Task: estimate the HSE06 result for Ag1 Cu1 (P2_1/m, monoclinic).
Answer: lowest q = 0 optical phonon frequency ν_opt (minus sign if imaginary) 71.24 cm^-1

Q: What does r2SCAN give for Sr3As2 (strontium arsenide) (Immm, orthorhombic)?
A: The lowest q = 0 optical phonon frequency ν_opt (minus sign if imaginary) is 69.81 cm^-1.

Q: What does MACE-MPA-0 (machine-learned potential) give for Pb1 Pt3 Sb2 (Cmcm, orthorhombic)?
A: The lowest q = 0 optical phonon frequency ν_opt (minus sign if imaginary) is 43.51 cm^-1.

Q: What does r2SCAN give for Cu1 Ni3 Pt4 (P4/mmm, tetragonal) (remark: doubtful)?
A: The lowest q = 0 optical phonon frequency ν_opt (minus sign if imaginary) is 54.56 cm^-1.